compound & symmetry & method & formation energy per atom [eV/atom] \\
\hline
Cs4CdHgTe4 & I222 & MACE-MPA-0+D3(BJ) (machine-learned potential) & -0.83 \\